Q: What does WC give for Br on the Te site (Br_Te) (site 2 of 2) in RhPd3Te6 (R3, #146) (sublattice concentration 1/18)?
A: The density of states within about 0.4 eV of the Fermi level is 0.525 states/eV per atom.

Task: estimate the PET-MAD-S 1.6 (machine-learned potential) result for BaIrIn2 (R3m, #160).
Answer: shear modulus (Hill average) 21.44 GPa, Young's modulus (Hill average) 56.66 GPa, elastic constant C11 110.6 GPa, elastic constant C12 68.72 GPa, elastic constant C13 31.30 GPa and elastic constant C33 51.50 GPa

Q: What does MEAM (force field) give for L12 MnNi3(311) (Pm-3m, #221) (t_film = 5.3 Å)?
A: The surface energy is 1.93 J/m2.

Q: What does HSE12 give for a (100) film of PtB (about 8 Å thick, with Co for the outermost Pt) (remark: doubtful)?
A: The work function is 4.67 eV.

Q: What does r2SCAN+rVV10 give for a sheet of Cu2CrSe4 (P-42m) (1 layer)?
A: The mean distance to the nearest neighbour is 2.290 Å, the height between the outermost atoms is 2.782 Å and the lattice constant a is 5.383 Å.

Task: estimate the GGA-PBEsol result for Ag10FeCu5 (P4mm, #99) (intermediate pair).
Answer: density of states within about 0.4 eV of the Fermi level 0.453 states/eV per atom, spin polarisation near the Fermi level -37.40 %, net spin moment of the cell 5.361 μB and largest spin moment on one atom 2.816 μB

Task: estimate the r2SCAN0 result for In on the Si site (In_Si) in langasite-type Sr3Fe3Si2NbO14 (sublattice concentration 1/6) (remark: not the ground state).
Answer: net spin moment of the cell 44 μB and largest spin moment on one atom 4.218 μB

Task: estimate the r²SCAN result for LaCoBC(100) (P4/nmm, #129) (t_film = 9.3 Å) (remark: doubtful).
Answer: work function 2.97 eV

Q: What does HISS give for Mo on the Cr site (Mo_Cr) in CrAl3 (I4/mmm, #139) (sublattice concentration 1/8)?
A: The density of states within about 0.4 eV of the Fermi level is 0.200 states/eV per atom, the spin polarisation near the Fermi level is -8.08 %, the net spin moment of the cell is 1.542 μB and the largest spin moment on one atom is 3.766 μB.

Q: What does r²SCAN give for a neutral vacant O site (Va_O) (site 2 of 3) in La2ScFeO6 (P-1, #2) (30-site supercell) (remark: not the ground state)?
A: The largest shift of a host atom is 0.466 Å.

Task: estimate the r²SCAN result for HfTa2MoC4 (I-4m2, #119).
Answer: density of states within about 0.4 eV of the Fermi level 0.359 states/eV per atom

Q: What does HSE give for a neutral Co-on-Cu antisite in NbCo4Cu (F-43m) (24-atom cell, from the pure elements) (remark: doubtful: it includes the strain energy of another functional's geometry)?
A: The formation energy is -0.77 eV.

Q: What does r2SCAN-L give for Bi on the Si site (Bi_Si) in Y2Pd5Si2 (P4/mmm, #123) (sublattice concentration 1/8) (remark: doubtful: it includes the strain energy of another functional's geometry)?
A: The substitution energy is 1.98 eV.

Task: estimate the HSE result for Sn on the Co site (Sn_Co) in Co8PdS8 (I4/mmm, #139) (sublattice concentration 1/16) (remark: doubtful: the cell isn't fully relaxed).
Answer: density of states within about 0.4 eV of the Fermi level 0.255 states/eV per atom

Task: estimate the HLE16 result for As on the Se site (As_Se) (site 3 of 7) in In2Ga6Se7S (P3m1, #156) (sublattice concentration 1/21) (remark: doubtful).
Answer: net spin moment of the cell 1 μB

Q: What does LDA (VWN) give for Ag6Al (C2/m, #12)?
A: The density of states within about 0.2 eV of the Fermi level is 0.284 states/eV per atom.